interstitial nitrogen impurity just beneath the (111) face of rhodium, nitrogen overlayer of 10.6 atoms/nm² (6 per cell), most loosely bound atom at its most stable interstitial site 2.15–4.3 Å deep, others left adsorbed by r2SCAN+rVV10 on rescaled rev-vdW-DF2 geometries (remark: the same calculation in rev-vdW-DF2 missed its lab check on pure metals; the slab may have a lower magnetic state; reference state: metastable, as a structure with two adatoms bonded lies lower) → energy relative to N on the surface 0.30 eV